Calculated properties

r2SCAN predicts that Lu3InN4 (P2/c) has a D_calc of 10.88 g/cm3, a signed distance to the hull of all other phases (positive above) of 59 meV per atom and a cohesive energy (E_coh) of 5.80 eV atom⁻¹.

PBEsol predicts that Ni₂SbTe (P-6m2, #187) has an E_form of -0.26 eV atom⁻¹.

r2SCAN predicts that CsTi₃W₄Si₁₄N₂₈ (P-6, #174) (remark: the magnetic order is undecided) has a largest atomic magnetic moment of 0.11 μ_B, a saturation magnetic polarisation J_s of 0.02 T and an absolute value of the spin polarization at E_F of 70 %.

r2SCAN+rVV10 predicts that SiB₃₁P₃₂ (R3m, #160) has a D_calc of 2.98 g/cm3, a signed distance to the hull of all other phases (positive above) of 45 meV per atom, a cohesive energy (E_coh) of 5.34 eV atom⁻¹ and an electronic density of states at the Fermi level N(E_F) of 0.08 per eV per atom.

PBEsol gives Cu12AsSe3S2 (P-1) a rigidity modulus of 15 GPa and a Young's modulus of 42 GPa.

r2SCAN gives the (112) TlAcW₂O₈ surface (I-4, #82) a surface energy σ of 0.43 J/m2.

HSE06 predicts that Si₃O₅S (C2/m, #12) has a theoretical band gap of 5.73 eV.

r2SCANh predicts that La₈Ta₆SiTeO₃₂ (P1, #1) has an E_form of -3.33 eV atom⁻¹.

r2SCAN+rVV10 gives La6SnTe7 (P21) a K_0 of 55 GPa.

HSE06 predicts that SrTi(BO3)2 (R-3) has a theoretical band gap of 4.86 eV.

r2SCAN gives Zn₈In₃Ga₅O₂₀ (P1, #1) an E_form of -1.84 eV atom⁻¹.

HSEsol predicts that BaZn₃O₄ (P2₁/m, #11) has a magnetic moment of 0.00 μB/atom.